Computed values

Formula, Theory, Remark, Valence offset (film less substrate) [eV], Conduction offset (film less substrate) [eV]
tetragonal SrS₂(100) on orthorhombic AlGaN₂(110) [wurtzite (10-10)], r2SCAN+rVV10 with HSE06 band edges, -, 1.70, -0.311
SiO₂(001) [P4₃2₁2] on cubic BN(110), r2SCAN+rVV10 with HSE06 band edges, -, -0.955, 0.844
tetragonal GdVO₄(110) on hexagonal AlN(10-10), r2SCAN+rVV10 with HSE06 band edges, 4f levels left out, -2.36, -3.55
"tetragonal Mg₂NF(001) on cubic Ge(100), fit 4", r2SCAN+rVV10 with HSE06 band edges, -, -2.01, 0.991
Pnnm RuSb2(110) on F-43m SiGe(110), r2SCAN+rVV10 with HSE06 band edges, -, -0.438, -0.925
tetragonal Cu₂CdGeTe₄(001) on cubic Si(100), r2SCAN+rVV10 with HSE06 band edges, -, 0.452, -0.138
P63/mmc WS2(0001) on R-3m AgScO2(0001), r2SCAN+rVV10 with HSE06 band edges, -, -0.624, -2.64
tetragonal AlGaAs₂(112) [zincblende (110)] on monoclinic SrNb₂O₆(010), r2SCAN+rVV10 with HSE06 band edges, -, 3.58, 0.820
rhombohedral Sr₃P₂O₈(0001) on trigonal SiO₂(10-10), r2SCAN+rVV10 with HSE06 band edges, -, 0.430, 0.100
Pm-3m BaZrO3(100) on Fm-3m PbSe(100), r2SCAN+rVV10 with HSE06 band edges, -, -2.57, 1.80
cubic Li₂O(111) on orthorhombic LaGaO₃(110), r2SCAN+rVV10 with HSE06 band edges, -, 1.67, 2.84
orthorhombic AlGaN₂(100) [wurtzite (11-20)] on orthorhombic Zn₂PN₃(100), r2SCAN+rVV10 with HSE06 band edges, -, 0.209, 0.386
P42/mnm MnF2(100) on C2/c BiVO4(110), r2SCAN+rVV10 with HSE06 band edges, -, 0.166, 1.84
Pm-3m RbCaF3(100) on P42/mnm GeO2(100), r2SCAN+rVV10 with HSE06 band edges, -, -0.830, 4.14
"P42/nmc HfO2(100) on Fd-3m Ca2Ta2O7(110), fit 3", r2SCAN+rVV10 with HSE06 band edges, -, -1.72, 0.870
"hexagonal BeO(0001)B on hexagonal MoS₂(0001), fit 2", r2SCAN+rVV10 with HSE06 band edges, -, -1.90, 6.24
tetragonal BaZrN₂(001) on tetragonal PbTiO₃(210), r2SCAN+rVV10 with HSE06 band edges, -, 1.24, 0.361
orthorhombic Sr₂SnS₄(100) on cubic Cu₂O(110), r2SCAN+rVV10 with HSE06 band edges, -, -2.27, -0.640
orthorhombic CuSbS₂(001) on tetragonal Ca₂ZnN₂(110), r2SCAN+rVV10 with HSE06 band edges, -, -0.822, -0.781
tetragonal Pr₂O₂Te(101) on tetragonal SnO₂(110), r2SCAN+rVV10 with HSE06 band edges, 4f levels left out, 3.41, 2.81
F-43m AgI(111)B on P-3m1 PtS2(0001), r2SCAN+rVV10 with HSE06 band edges, -, 0.253, 1.33
tetragonal InGaSb₂(100) [zincblende (110)] on cubic GaAs(110), r2SCAN+rVV10 with HSE06 band edges, -, 0.105, -1.09
P42/mbc PdSe(110) on Fm-3m TmN(100), r2SCAN+rVV10 with HSE06 band edges, 4f levels left out, -0.393, -0.420
Fm-3m LiBr(110) on P42/mnm SnO2(110), r2SCAN+rVV10 with HSE06 band edges, -, 0.784, 4.06
tetragonal CaHCl(001) on tetragonal BiOI(001), r2SCAN+rVV10 with HSE06 band edges, -, 0.174, 3.08
tetragonal CaO₂(001) on orthorhombic SrZnO₂(101), r2SCAN+rVV10 with HSE06 band edges, -, -0.0189, 1.24
F-43m ThNiSn(110) on F-43m BAs(110), r2SCAN+rVV10 with HSE06 band edges, -, 0.148, -1.37
cubic BaO(100) on orthorhombic CuSbS₂(001), r2SCAN+rVV10 with HSE06 band edges, -, -0.418, 1.17
tetragonal MnF₂(110) on tetragonal HfO₂(101), r2SCAN+rVV10 with HSE06 band edges, -, 1.61, 0.128
rhombohedral MoS₂(0001) on tetragonal ZnSiAs₂(101), r2SCAN+rVV10 with HSE06 band edges, -, -0.415, -0.698
P-4m2 AlInP2(001) [zincblende (100)] on R-3 La4Ti3O12(10-14), r2SCAN+rVV10 with HSE06 band edges, -, 2.60, 0.296
hexagonal MoS₂(0001) on cubic InSb(111)A, r2SCAN+rVV10 with HSE06 band edges, -, -0.954, 0.403